According to EV93, Ba₂CuGa₇ [P4mm] (remark: doubtful) has a density of states within about 0.4 eV of the Fermi level of 0.350 states/eV per atom.
At the r2SCAN+rVV10 level, YCo₂In [Pmma] shows a density of states within about 0.4 eV of the Fermi level of 0.690 states/eV per atom, a spin polarisation near the Fermi level of -33.17 % and a largest spin moment on one atom of 1.891 μB.